Fr3Te2Se2 (space group P-1) by r²SCAN+rVV10 -> resistivity × MFP, worst axis 461 ×10⁻¹⁶ Ω m²
MgPd4P2 (space group Cmmm) by DFT (r2SCAN) -> resistivity × MFP, worst axis 26.8 ×10⁻¹⁶ Ω m²